1. beta-zirconium nitride iodide, (0001)-plane biaxial strain: -1%: PBE+D3(BJ) V/N 20 Å3/atom
2. Zr2AlS3 (P-3m1), at a pressure of 0.5 GPa: DFT-PBE V/N 18 Å3/atom
3. ordered Ge0.1875Si0.8125 (Cm), uniaxial strain ε = -2% along [100]: DFT-PBE maximum distance from Si to its first-shell neighbors 2.423 Å, mean transverse strain ε_trans 0.352 %
4. hexagonal close-packed elemental tantalum: revTPSS DOS within ~0.2 eV of E_F 1.235 states/eV per atom, avg. Fermi velocity v_F 5.108 10⁵ m/s
5. WCoB (Pnma): DFT-PBE largest single-site spin moment (m_max) 0.000 μB
6. FeCoB2 (Pmn21), -0.75% biaxial strain in the (010) plane: DFT-PBEsol unit cell dimension a 2.963 Å, unit-cell parameter b 5.264 Å, cell parameter along the c axis 3.894 Å, density 7.457 g/cm3, mean nearest-neighbor separation 1.944 Å, minimum first-shell distance around Co 2.071 Å
7. PtCd2 (Fm-3m): DFT-PBE DOS within ~0.2 eV of E_F 0.314 states/eV per atom, avg. Fermi velocity v_F 10.57 10⁵ m/s, VRH shear modulus G 15.13 GPa, E_VRH 42.75 GPa, elastic stiffness c11 100.9 GPa, elastic stiffness c12 71.54 GPa
8. TaVSe5 (I4mm), at 1 GPa: DFT-PBEsol ΔV/V_0 -2.172 %